DFT results

With r²SCAN, we obtain for the Ca4GeS5 (1 0 0) surface in I4 (t_film = 8.9 Å) a surface energy per unit area of 0.57 J/m².

With HSE06, we obtain for Cd substituting for Mg in CaMgLaAg in P4mm (1 in 8) a substitution energy of -0.52 eV.

Calculations on Mg5AuZn2 in I4/mcm with PET-OMAD-S (machine-learned potential) yield a C44 of 33.86 GPa and a Hill-averaged Poisson ratio of 0.279.

Calculations on the Cd_Sc defect (15-fold site) in Sc5Si3 in P63/mcm (on 1 of 20 sublattice sites) with LDA (remark: doubtful: it includes the strain energy of another functional's geometry) yield a substitution energy of 1.46 eV.

With r2SCAN+SOC, we obtain for the Ti_Hf defect (next to 9 Au and 1 Pd) in Hf2PdAu3 in P4mm (on 1 of 8 sublattice sites) a D(E) averaged from about 0.4 eV below to about 0.4 eV above EF of 0.318 states/eV per atom.

With HSE06, we obtain for Rh6CoNiAl8 in I4/mmm (remark: doubtful: it includes the strain energy of another functional's geometry) a mixing enthalpy with respect to P4/mmm Rh3CoAl4 and P4/mmm Rh3NiAl4 of 28.05 meV atom⁻¹.

With r²SCAN, we obtain for RuCoGa2 in Fm-3m an E_f of -0.27 eV atom⁻¹.

Calculations on tetragonal BaMoO4 with HSE06 yield a theoretical largest gap near EF of 5.732 eV and a theoretical energy separation between the highest filled and lowest empty states of 5.732 eV. In the lab, it shows an optical gap of 4.5 eV (scheelite, powder, ball-milled 5 h at 500 rpm, crystallite size 24 nm, UV-Vis absorption).

With Hartree-Fock, we obtain for the Mo_As defect in NaMgAsO4 in I-4 (on 1 of 5 sublattice sites) a total spin moment per cell of 1 μ_B.

Calculations on TaV3Se10 in Pm with r2SCAN+D3(BJ) yield a volume per atom of 29.3 A^3/atom.

With rev-vdW-DF2, we obtain for Bi substituting for Se (site 3 of 4) in NbSn4S6Se4 in P3m1 (1 in 12) (remark: doubtful: the cells may differ in a second way, such as a distortion that only some of them made, so their differences needn't come from the stated change) a D(E) averaged from about 0.4 eV below to about 0.4 eV above EF of 0.213 states/eV per atom.

With HSE06, we obtain for Ir5Rh in Amm2 a D(E) averaged from about 0.2 eV below to about 0.2 eV above EF of 0.958 states/eV per atom.